Computed values

Q: What does ωB97M-V//ωB97X-D3(BJ) give for the gas-phase reaction Cr(PF3)2⁻ → Cr(PF3) + PF3⁻ (remark: not checked against measurements)?
A: The energy of dissociation at 0 K is 2.00 eV.

Task: estimate the r²SCAN-D4//ωB97X-D3(BJ) result for the gas-phase dissociative ionization e⁻ + InHEt2 → InHEt⁺ + C2H5 + 2 e⁻ (remark: not checked against measurements).
Answer: thermochemical threshold Eth(0 K) 8.37 eV

Task: estimate the r²SCAN+rVV10 on rescaled rev-vdW-DF2 geometries result for the Co/Si-terminated (110) face of CoSi2 with one tungsten atom substituted at a top-layer cobalt site (remark: the same calculation in rev-vdW-DF2 missed its lab check on pure metals; reference state: metastable, as the impurity lies lower away from the site).
Answer: seg. energy (ref. like site at depth 3.8 Å, negative favors this site) -0.84 eV

Q: What does TASK on r²SCAN geometries give for Sb-doped Si (Fd-3m, 2.3×10²⁰ cm⁻³, 0.463 at.% substitutional Sb) (periodic array of neutral dopants, at the undoped r2SCAN lattice, no spin-orbit coupling) (remark: not checked against measurements)?
A: The number of conduction electrons per impurity atom is 1.

Q: What does r²SCAN+rVV10//rev-vdW-DF2 give for the reaction CCHCHCHCCH2CH2CO* + O* → CCHCHCHCCHCH2CO* + OH* on Rh(211) (remark: not checked against measurements; the slab's lower magnetic state isn't used)?
A: The energy change of the surface reaction, each species adsorbed on its own is -0.64 eV.

Task: estimate the B3LYP-D4/C-PCM with no outer waters result for aqueous [Mo(H2O)6]³⁺ (octahedral, quartet).
Answer: harmonic frequency of the highest-energy normal mode 3784 cm⁻¹

Task: estimate the DFT-r2SCAN result for an O atom (bonded to 1 Ga and 2 Zn at 1.83 to 1.93 Å) in Ga-Zn-O in the amorphous phase (Ga:Zn at. ratio 2:1) (defect-free, quenched sample 2) (remark: such values missed their lab check; a learned potential made the glass).
Answer: nuclear quadrupole coupling constant C_Q of ¹⁷O 5.78 MHz and electric field gradient asymmetry parameter 0.36

Task: estimate the ωB97M-V/SMD//B3LYP-D4 with 12 explicit outer waters result for aqueous-phase [Co(C2H7NO)(H2O)4]3+ (octahedral, singlet, ligand bound by 1 alcohol OH and 1 amine N, protonated at coordinated alcohol O; ligand, in any protonation state: ethanolamine).
Answer: total IAO charge on the outer water molecules 0.88 e

Q: What does DFT-r2SCAN give for platinum substituting for zirconium in monoclinic zirconium dioxide (in its lowest form at each charge) (remark: not checked against measurements)?
A: The relaxation volume at charge +1, Fermi level at the top of the valence band is 0.2 Å³ and the relaxation volume (charge state +1, electron reservoir at the CBM) is 0.3 Å³.

Q: What does r²SCAN-D4//ωB97X-D3(BJ) give for gaseous AlMe2(CH2tBu) (name: dimethyl(neopentyl)aluminium)?
A: The adiabatic ionisation potential (AIP) is 7.89 eV.

Task: estimate the r²SCAN with a full core hole result for an O atom (neighbours Zn at 1.96 Å (which has 4 O), In at 2.08 Å (5 O), In at 2.09 Å (6 O); 3.01 Å from the defect) at an O vacancy (charge 0; the missing O was bonded to 1 In and 2 Ga; nearest metals Ga at 1.6 Å, Ga at 1.6 Å, In at 2.7 Å, Ga at 3.2 Å and Zn at 3.3 Å) in amorphous In-Ga-Zn oxide (In:Ga:Zn = 2:1:2) (remark: such values missed their lab check; a learned potential made the glass).
Answer: ΔE_onset (O K-edge XAS, relative to the same atom without the defect) -0.16 eV and ΔE_centroid (O K-edge XAS, relative to the same atom without the defect) 0.07 eV

Q: What does DFT-PBEsol give for w-GaN:Gd with Gd at 8.33% of cation sites ((0001) film at +1% biaxial strain, one quasi-random Ga44Gd4N48 cell, uniform polarization reversal through the layered hexagonal structure) (remark: the same calculation in r2SCAN+rVV10 missed its lab check; real films switch at far lower fields)?
A: The forward-switching intrinsic Ec, from the steepest gradient of the energy–polarization path is 36.3 MV/cm and the backward intrinsic coercive field (maximum-slope estimate from the switching path) is 36.3 MV/cm.

Task: estimate the rev-vdW-DF2 result for an antiparallel WS2-on-MoS2 heterobilayer with AbA CbC stacking (sites lettered from the bottom, anions in capitals, strained to a common lattice) (remark: not checked against measurements).
Answer: electrostatic potential step Δφ across the slab (vacuum above minus below) 34.0 mV, rigid-layer shear (C) mode frequency 15.2 cm⁻¹ and rigid-layer compressional mode frequency 31.0 cm⁻¹

Q: What does scalar-relativistic r²SCAN give for the Al–Pb pair (neutral atoms, isolated) (lowest electronic state found, spin-unrestricted)?
A: The ⟨S²⟩(R = 0.25 Å) is 0.75, the ⟨S²⟩(R = 0.3 Å) is 0.75, the ⟨S²⟩(R = 0.35 Å) is 0.75, the ⟨S²⟩(R = 0.4 Å) is 0.75, the ⟨S²⟩(R = 0.45 Å) is 0.75 and the ⟨S²⟩(R = 0.5 Å) is 0.75.

Q: What does r²SCAN + T-matrix and Boltzmann transport give for phosphorus substituting for boron in BN (boron nitride) (F-43m, cubic) (neutral, 1e20 defects/cm³) (remark: this method missed its lab check)?
A: The mode-averaged phonon-defect scattering rate at 3 THz with only the interatomic force constants (IFCs) perturbed is 0.20 ns⁻¹, the mode-averaged phonon-defect scattering rate at 4 THz with only the interatomic force constants (IFCs) perturbed is 0.68 ns⁻¹, the mode-averaged phonon-defect scattering rate at 6 THz with only the interatomic force constants (IFCs) perturbed is 4.3 ns⁻¹, the mode-averaged phonon-defect scattering rate at 8 THz with only the interatomic force constants (IFCs) perturbed is 21 ns⁻¹, the mode-averaged phonon-defect scattering rate at 12 THz with only the interatomic force constants (IFCs) perturbed is 110 ns⁻¹ and the mode-averaged phonon-defect scattering rate at 16 THz with only the interatomic force constants (IFCs) perturbed is 120 ns⁻¹.

Q: What does HSE06-D3(BJ)//r²SCAN+rVV10 give for the reaction Hf(py)* + 4 F* → Hf vacancy + HfF4(py)(g) (py = pyridine) at a top Hf atom (originally bonded to 6 F) on (100)-oriented HfF4 surface (1.52 nm² cell) (remark: not checked against measurements)?
A: The energy cost of releasing the etch product from the surface into the gas phase is 3.92 eV.